Computed values

Q: What does PBEsol give for the band of the Si-H stretch of SiH bonded to three Si (the lower in wavenumber of 2 such; one mode per cell) at the reacting site after the step Si-H* + SiMe3(NMe2) → Si-SiMe3* + HNMe2 on Si(111), with one H on each top Si atom (1.2 nm² cell) (remark: not checked against measurements; the product may have lower forms)?
A: The IR band intensity per simulation cell (electric field along the surface normal) is 10 km/mol.